DFT results

Calculations on Pb2TiZrO6 [No. 99] with SevenNet-0 (machine-learned potential) yield a formation energy of -2.39 eV/atom. With PBEsol, we obtain for Li16Ta2As8O [No. 148] a formation energy of -0.76 eV/atom. With MACE-MPA-0 (machine-learned potential), we obtain for YScInN3 [No. 107] a formation energy of -1.09 eV/atom. Calculations on Ge5SeTe4 [I4/mmm] with revTPSS (remark: doubtful: it includes the strain energy of another functional's geometry) yield a formation energy of -0.12 eV/atom. With PET-OMat-S (machine-learned potential), we obtain for La2TaNbN4 [No. 187] a formation energy of -1.24 eV/atom. Calculations on WMo3S8 [Imm2] with PBE+D3(BJ) yield a formation energy of -0.99 eV/atom. Calculations on PdPt3Si4 [No. 38] with LDA (remark: doubtful: it includes the strain energy of another functional's geometry) yield a formation energy of -0.63 eV/atom. Calculations on ZrTaTi2Si4 [No. 65] with PBEsol yield a formation energy of -0.53 eV/atom.